Calculated properties

At the r2SCAN+rVV10 level, intermetallic LiMgPtIn [F-43m] shows a ρ of 8.54 g/cm3, a signed distance to the hull of all other phases (positive above) of -47 meV atom⁻¹, a cohesive energy per atom of 3.73 eV per atom and a DOS at EF of 0.30 per eV per atom.
According to r2SCAN+rVV10, PbCuI3 [P63mc] has a ρ of 6.07 g/cm3 and a cohesive energy per atom of 2.78 eV per atom.
According to r2SCAN, SrPtP [P213] has a ρ of 7.97 g/cm3, a signed distance to the hull of all other phases (positive above) of -122 meV atom⁻¹, a cohesive energy per atom of 4.88 eV per atom and a DOS at EF of 0.23 per eV per atom.
According to r2SCAN+rVV10, Zn2GeSe4 [I-4] has a ρ of 5.26 g/cm3 and a cohesive energy per atom of 3.20 eV per atom.
According to r2SCAN+rVV10, bismuth nickel selenide (BiNiSe) [P213] has a ρ of 9.72 g/cm3, a signed distance to the hull of all other phases (positive above) of -1 meV atom⁻¹, a cohesive energy per atom of 3.66 eV per atom and a DOS at EF of 0.47 per eV per atom.
According to optB86b-vdW, CsAs4O6F [P6/mmm] has a ρ of 4.01 g/cm3 and a signed distance to the hull of all other phases (positive above) of 51 meV atom⁻¹.
According to r2SCAN+rVV10, RbSiHSe [C2/m] has a ρ of 3.37 g/cm3, a signed distance to the hull of all other phases (positive above) of 29 meV atom⁻¹ and a cohesive energy per atom of 3.37 eV per atom.
At the rev-vdW-DF2 level, NaTl3OBr2 [Imm2] shows a ρ of 6.29 g/cm3 and a signed distance to the hull of all other phases (positive above) of 110 meV atom⁻¹.
According to r2SCAN, strontium scandium rhodium oxide (Sr3ScRhO6) [R-3c] has a ρ of 5.64 g/cm3, a signed distance to the hull of all other phases (positive above) of -54 meV atom⁻¹ and a cohesive energy per atom of 5.75 eV per atom.
According to r2SCAN, Pd6Ge2P [P-6] has a ρ of 10.14 g/cm3, a cohesive energy per atom of 4.48 eV per atom and a DOS at EF of 0.182 per eV per atom.
According to r2SCAN+rVV10, CdTh(AsO4)2 [I-4m2] has a ρ of 6.30 g/cm3, a signed distance to the hull of all other phases (positive above) of -3 meV atom⁻¹ and a cohesive energy per atom of 5.22 eV per atom. Experimentally, Cd0.5Th0.5AsO4 (alloy, zircon, I41/amd) has a density of 6.287 g/cm³ (X-ray density from lattice constants).
According to r2SCAN, cerium nickel germanide (CeNiGe) [I41md] has a ρ of 7.53 g/cm3, a signed distance to the hull of all other phases (positive above) of 12 meV atom⁻¹, a cohesive energy per atom of 4.91 eV per atom and a DOS at EF of 1.48 per eV per atom.